DFT (PBEsol) gives a Rh substitutional on Pd in L12 Pd3Sn (1 of 24 replaced) (remark: doubtful) a substitution energy of 0.6 eV. HSEsol predicts that an ordered Cd0.5Zn0.5O(010) slab (Pna2_1) (t_film = 10.3 Å) (remark: doubtful: it includes the strain energy of another functional's geometry) has a specific surface energy of 1.0 J/m^2. DFT (r2SCAN) gives CsTaP2O8 (C2/m) an atomic volume of 17 Å^3/atom. DFT (PBEsol) predicts that an Al substitutional on Ga in intermetallic TaPd9Ga2 (P4/mmm) (1 of 8 replaced) has a DOS within ~0.4 eV of EF of 0.491 states/eV per atom. PBEsol+SOC predicts that Cd substituting for Ag in φ-AgIn2 (I4/mcm) (12.5% Cd) has a DOS within ~0.4 eV of EF of 0.381 states/eV per atom. MS-B86bl gives Mn substituting for V (next to 3 Ge and 7 Si) in V2Mo2Ge3Si5 (Amm2) (1 in 6) a DOS within ~0.4 eV of EF of 0.325 states/eV per atom. DFT (r2SCAN) gives a Sn substitutional on As (site 5 of 6) in In7As6Sb (P1) (1 of 12 replaced) a substitution energy of 1.5 eV. hybrid DFT (HSE06) gives a (010)-oriented surface of sodium mercury fluoride Na2HgF4 (C2/m) (t_film = 6.8 Å) a theoretical minimum direct band gap of 4.314 eV. DFT (PBEsol) predicts that a Sc2SbSe(11-20) slab (P-6m2) (t_film = 5.9 Å) has a DOS within ~0.2 eV of EF of 0.578 states/eV per atom. SCAN+rVV10 gives a neutral Se monovacancy (site 1 of 4) in a sheet of ordered Sn0.75Ge0.25SSe (36-atom cell, chemical potentials of the pure elements) (remark: doubtful: it includes the strain energy of another functional's geometry) a ΔEf of 1.1 eV. hybrid DFT (HSE06) gives a (110)-oriented surface of hafnium zirconium niobium nitride HfZr3NbN5 (I4mm) (t_film = 6.8 Å) (remark: doubtful: it includes the strain energy of another functional's geometry) a specific surface energy of 1.5 J/m^2. Experiment gives Bi2Te3 (phase not stated) a band gap of 0.15 eV (approximate value). r²SCAN+rVV10 gives bismuth telluride (Cm) a theoretical Eg of 0.6 eV.